Computed values

With GGA-PBEsol, we obtain for the (100) face of MgHg$_{4}$SeTe$_{4}$ (space group Imm2) (thickness t = 4.6 Å) an electron affinity (EA) of 3.78 eV.